Calculated properties

AuFe4Zr [#216]; EAM (force field); longitudinal speed of sound in a polycrystal 5.514 km/s; transverse speed of sound in a polycrystal 2.823 km/s; elastic Debye temperature 396.0 K
AlAgRb2I6 [#225]; PBEsol+D3(BJ); longitudinal speed of sound in a polycrystal 2.993 km/s; transverse speed of sound in a polycrystal 1.583 km/s; elastic Debye temperature 159.4 K
SiC3 [P31m]; PET-OMAD-S (machine-learned potential); longitudinal speed of sound in a polycrystal 13.54 km/s; transverse speed of sound in a polycrystal 8.577 km/s; elastic Debye temperature 1406 K
ordered Sr0.5Ca0.5Au [#225]; PET-MAD-S 1.6 (machine-learned potential); longitudinal speed of sound in a polycrystal 2.986 km/s; transverse speed of sound in a polycrystal 1.588 km/s; elastic Debye temperature 179.1 K
NiFeSb [#189]; DFT (PBEsol) (remark: not the ground state); longitudinal speed of sound in a polycrystal 4.481 km/s; transverse speed of sound in a polycrystal 1.828 km/s; elastic Debye temperature 252.5 K
ZrScInAl [I4/mmm]; hybrid DFT (HSE06); longitudinal speed of sound in a polycrystal 5.407 km/s; transverse speed of sound in a polycrystal 3.136 km/s; elastic Debye temperature 378.0 K
ZrTiCo2Si2 [Imma]; hybrid DFT (HSE06); longitudinal speed of sound in a polycrystal 7.175 km/s; transverse speed of sound in a polycrystal 4.078 km/s; elastic Debye temperature 561.3 K
Cu3PSe4 [P-43m]; PET-OMAD-S (machine-learned potential); longitudinal speed of sound in a polycrystal 4.445 km/s; transverse speed of sound in a polycrystal 2.234 km/s; elastic Debye temperature 274.7 K